VMo2P3 (space group R32) | vdW-DF-cx (remark: doubtful: it includes the strain energy of another functional's geometry) | energy of mixing ΔE_mix (reference states: MoP and VP, both in space group P-6m2) -7.055 meV per atom